Computed values

With HSE06, we obtain for C replacing Si near the interface between nitrided SiO₂ and the 4H-SiC(112̄0) substrate (4-fold C-coordinated site in 4H-SiC, 3.7 Å away from interface 1) (remark: one site in one model; one charge is only metastable; this method missed its lab check) a fixed-geometry -2 → -1 level above the valence-band edge of 4H-SiC of 2.56 eV, a Franck-Condon relaxation energy in charge state -1 after the vertical transition from -2 of 0.84 eV and a ΔQ = (Σ mi ΔR_i²)^½ between charge states -1 and -2 of 1.4 amu^½ Å.